formula	space group	system	functional	result
wurtzite MgTe	P63mc	(11-20) surface, 11.4 Å film	r2SCAN	average nearest-neighbor distance ⟨d_NN⟩ 2.751 angstrom; geometric slab thickness excluding atomic radii 9.474 angstrom; separation of the closest pair of atoms 2.711 angstrom
PdTaNbS6	No. 8	-	PBE+D3(BJ)	density of states within about 0.2 eV of the Fermi energy 0.161 states/eV per atom